Computed values

the gas-phase protolysis MoH2(EtCp)2 + N2H4 → MoH(NH2NH)(EtCp)2 + H2 was studied in PBE0-D3(BJ)//ωB97X-D3(BJ) (remark: the same calculation in ωB97M-V missed its lab check on transition metals' reaction enthalpies), where its enthalpy of reaction at 298 K equals 46.8 kJ mol⁻¹.
the gas-phase silylation GeCl4 + Si2Cl6 → GeCl3SiCl3 + SiCl4 was studied in ωB97M-V//ωB97X-D3(BJ) (remark: not checked against measurements), where its enthalpy of reaction at 298 K equals -46.6 kJ mol⁻¹, its ΔG_rxn (100 °C, 1 bar) equals -48.4 kJ mol⁻¹, its ΔG_rxn (200 °C, 1 bar) equals -48.8 kJ mol⁻¹, its ΔG_rxn (300 °C, 1 bar) equals -49.3 kJ mol⁻¹ and its ΔG_rxn (400 °C, 1 bar) equals -49.7 kJ mol⁻¹.
the gas-phase protolysis MoO(CH3O)3Cl + CH3OH → MoO(CH3O)4 + HCl was studied in ωB97M-V//ωB97X-D3(BJ) (remark: this method missed its lab check on transition metals' reaction enthalpies), where its enthalpy of reaction at 298 K equals 23.9 kJ mol⁻¹, its ΔG_rxn (100 °C, 1 bar) equals 35.0 kJ mol⁻¹, its ΔG_rxn (200 °C, 1 bar) equals 38.0 kJ mol⁻¹, its ΔG_rxn (300 °C, 1 bar) equals 40.9 kJ mol⁻¹ and its ΔG_rxn (400 °C, 1 bar) equals 43.8 kJ mol⁻¹.
Within r2SCAN-D4//ωB97X-D3(BJ), the gas-phase reaction Ru(cyclo[CHCHCHCHN])(EtCp) + Si(OH)3(Si(OH)3) → Ru(cyclo[CHCHCHCHN])(Si(OH)3) + Si(OH)3(cyclo[C(CH2CH3)CHCHCHCH]) (second reactant: a molecular model of an oxygen vacancy, which is an Si-Si bond; surface modeled: silica) (remark: not checked against measurements; the new group bends back onto the metal, which a surface may not allow) is found to have an enthalpy of reaction at 298 K of 278.9 kJ mol⁻¹.